Calculated properties

HISS predicts that an O vacancy near the interface of m-ZrO<sub>2</sub>(001) on a-SiO<sub>2</sub> (2.6 Å into the monoclinic ZrO2 from interface 2, at a site bonded to 4 Zr, Fermi level at the VBM of monoclinic ZrO2, against O2 molecules) (remark: one site in one model; not checked against measurements) has a formation energy, charge state +2 of -2.39 eV, a formation energy, charge state +1 of 1.99 eV and a formation energy, charge state 0 of 6.57 eV.